Calculated properties

compound	case	method	remark	NQCC C_Q for ¹⁷O [MHz]
amorphous InGaZnO4 (cooled at 3 K/ps)	O atom (bonded to 3 In and 1 Ga; 3.52 Å from the defect) at interstitial H (charge -1; as H on metal; nearest metals Ga at 1.6 Å, Zn at 2.0 Å, Zn at 2.4 Å, Ga at 3.1 Å and Zn at 3.1 Å)	LAK on r2SCAN geometries	such values missed their lab check; a learned potential made the glass; usually not the lowest form at this charge	2.93